Simulation summary

fluorinated monoclinic HfO2(-111), with 18.3 F per nm², O atom (bonded to C, and to Hf of the surface) of intact adsorbed CoCp(CO)2, coverage 0.76 per nm² / HSE06 ΔSCF on r²SCAN+rVV10 geometries (remark: its lab check passed, but had no case like this; the surface is metastable, as it has a lower form; a bond of the surface opens) / BE(O 1s) relative to E_vac of the surface prior to adsorption (single-line experimental calibration): 539.62 eV / XPS chemical shift of O 1s from the substrate component: 1.67 eV